First-principles data

Task: estimate the DD-PBE0 on HSE06 geometries result for technetium at the indium position (TcIn) in bixbyite In$_2$O$_3$ (No. 206) (charge +1, spin 3/2, on the In site with 6 O at a mean 2.18 Å, about S6 symmetry, nucleus: Tc with 6 O at 2.04 Å, part of the defect and with the most spin) (remark: transition-metal guests' couplings missed their lab check; the orbital term is left out, and may be large).
Answer: a$_{iso}$ for technetium-99 -320 MHz and ⁹⁹Tc dipolar hyperfine constant b (A∥ = a + 2b) 7.99 MHz

Q: What does HSE give for Tc on Mg's site in MgO (Fm-3m) (charge +1, spin 1, about D4h symmetry, nucleus: Tc with 6 O at 2.05 to 2.12 Å, part of the defect and with the most spin) (remark: transition-metal guests' couplings missed their lab check; the orbital term is left out, and may be large)?
A: The a$_{iso}$ for technetium-99 is -350 MHz and the ⁹⁹Tc dipolar hyperfine constant b (A∥ = a + 2b) is 70.2 MHz.

Q: What does DD-PBE0 on HSE06 geometries give for technetium at the aluminum position (TcAl) in sapphire (Al$_2$O$_3$) (charge 0, spin 1, about C1 symmetry, nucleus: Tc with 6 O at 2.00 to 2.06 Å, part of the defect and with the most spin) (remark: transition-metal guests' couplings missed their lab check; the orbital term is left out, and may be large)?
A: The a$_{iso}$ for technetium-99 is -389 MHz and the ⁹⁹Tc dipolar hyperfine constant b (A∥ = a + 2b) is 73.9 MHz.